Computed values

| Compound | Symmetry | System | Functional | Remark | Result |
|---|---|---|---|---|---|
| NaBa3BiO6 | R-3c | N substituting for O, 1 in 24 | LDA | - | net spin magnetic moment per cell 1 Bohr magnetons; maximum local spin moment 0.834 Bohr magnetons |
| Fr2NiO2 | I4/mmm | N substituting for O, 1 in 10 | GGA-PBEsol | - | net spin magnetic moment per cell 9 Bohr magnetons; maximum local spin moment 1.195 Bohr magnetons |
| hexagonal SrAl2P2 (strontium aluminum phosphide) | P6_3/mmc, #194 | neutral aluminum antisite on the phosphorus site, periodic cell with 40 atoms | AM05 | doubtful: the moment doesn't fit the electron count, so bands are partly filled on this k-mesh | net spin magnetic moment per cell 1.204 Bohr magnetons; maximum local spin moment 0.291 Bohr magnetons |
| trigonal IrRbPoO6 | P312, #149 | neutral lithium in an interstitial position, periodic cell with 27 atoms | B3LYP | - | net spin magnetic moment per cell 5 Bohr magnetons; maximum local spin moment 0.939 Bohr magnetons |
| CrFeRh14 | P4/mmm | neutral Rh vacancy (site 2 of 5), 32-atom cell | GGA-PBEsol | doubtful | net spin magnetic moment per cell 6.469 Bohr magnetons |
| Pb8S5Se3 | Cm | Sb substituting for Se (site 3 of 3), 16.7% Sb | PBE0 | doubtful | net spin magnetic moment per cell 0.000 Bohr magnetons; maximum local spin moment 0.000 Bohr magnetons |
| cubic Mg2Ge | - | substitutional cobalt on the magnesium site, 1 in every 32 substituted | GGA-PBEsol | doubtful: the moment doesn't fit the electron count, so bands are partly filled on this k-mesh | net spin magnetic moment per cell 2.526 Bohr magnetons; maximum local spin moment 1.790 Bohr magnetons |
| trigonal AlGa5P5As | P3m1, #156 | neutral gallium vacancy (site 1 of 5), periodic cell with 48 atoms | r²SCAN | doubtful: the moment doesn't fit the electron count, so bands are partly filled on this k-mesh | net spin magnetic moment per cell 1.216 Bohr magnetons; maximum local spin moment 0.374 Bohr magnetons |
| hexagonal Al3NP2 | P6_3mc, #186 | neutral aluminum vacancy (next to 4 P), periodic cell with 48 atoms | LDA | doubtful | net spin magnetic moment per cell 0.186 Bohr magnetons; maximum local spin moment 0.023 Bohr magnetons |
| orthorhombic Na2FeBr4 (sodium iron bromide) | Cmmm, #65 | substitutional chlorine on the bromine site (5-fold site), 25% Cl substitution | r²SCAN | - | net spin magnetic moment per cell 4 Bohr magnetons; maximum local spin moment 3.611 Bohr magnetons |
| antifluorite Na2Se | Fm-3m, #225 | neutral hydrogen in an interstitial position, periodic cell with 24 atoms | SCAN | - | net spin magnetic moment per cell 1 Bohr magnetons; maximum local spin moment 0.218 Bohr magnetons |
| orthorhombic CuCoNiO4 (copper cobalt nickel oxide) | Imma, #74 | substitutional nitrogen on the oxygen site (next to 1 Co, 1 Cu and 2 Ni), 1 in every 16 substituted | r2SCAN+rVV10 | - | net spin magnetic moment per cell 1 Bohr magnetons |
| monoclinic PtGeS2Se | C2/m, #12 | substitutional phosphorus on the sulfur site (2-fold site), 8.33% P substitution | r²SCAN | - | net spin magnetic moment per cell 1 Bohr magnetons; maximum local spin moment 0.449 Bohr magnetons |
| kesterite Cu2ZnSnSe4 | I-4 | Re substituting for Sn, 1 in 5 | r2SCAN+D3(BJ)-ATM | - | net spin magnetic moment per cell 1.048 Bohr magnetons; maximum local spin moment 0.576 Bohr magnetons |
| h-InYO3 | - | substitutional molybdenum on the indium site, 1 in every 6 substituted | r²SCAN | - | net spin magnetic moment per cell 1 Bohr magnetons |
| tetragonal ordered Ga0.25Al0.75N | I-42m, #121 | substitutional carbon on the nitrogen site, 1 in every 20 substituted | r2SCAN+D4 | - | net spin magnetic moment per cell 1 Bohr magnetons; maximum local spin moment 0.436 Bohr magnetons |
| rhombohedral Sr2ScRuO6 (strontium scandium ruthenium oxide) | R-3, #148 | neutral strontium vacancy, periodic cell with 30 atoms | r²SCAN | not the ground state; doubtful | net spin magnetic moment per cell 7 Bohr magnetons |
| hexagonal BaAl2O4 (barium aluminum oxide) | P6_322, #182 | substitutional zinc on the aluminum site, 1 in every 12 substituted | r2SCAN+rVV10 | - | net spin magnetic moment per cell 1 Bohr magnetons; maximum local spin moment 0.157 Bohr magnetons |
| orthorhombic CrK2OF5 | Cmcm, #63 | substitutional sulfur on the fluorine site (site 2 of 3), 10% S substitution | GGA-PBEsol | - | net spin magnetic moment per cell 3 Bohr magnetons; maximum local spin moment 0.919 Bohr magnetons |
| cubic LiTaRuSi (lithium tantalum ruthenium silicide) | F-43m, #216 | neutral silicon antisite on the ruthenium site, periodic cell with 32 atoms | r²SCAN | doubtful | net spin magnetic moment per cell 1.926 Bohr magnetons |
| orthorhombic perovskite ZrPbO3 | Pbam, #55 | substitutional phosphorus on the oxygen site (site 5 of 5), 1 in every 24 substituted | r2SCAN+rVV10 | - | net spin magnetic moment per cell 1 Bohr magnetons; maximum local spin moment 0.444 Bohr magnetons |
| rhombohedral TlRbC2O6 | R-3, #148 | neutral interstitial thallium, periodic cell with 30 atoms | r2SCAN+D4 | - | net spin magnetic moment per cell 1 Bohr magnetons; maximum local spin moment 0.233 Bohr magnetons |
| YScTa2O8 | P2 | neutral H interstitial, 24-atom cell | LDA | - | net spin magnetic moment per cell 0.986 Bohr magnetons; maximum local spin moment 0.290 Bohr magnetons |
| chalcopyrite CuAlSe2 | I-42d | Mn substituting for Al, 1 in 8 | LDA | - | net spin magnetic moment per cell 4.002 Bohr magnetons; maximum local spin moment 4.364 Bohr magnetons |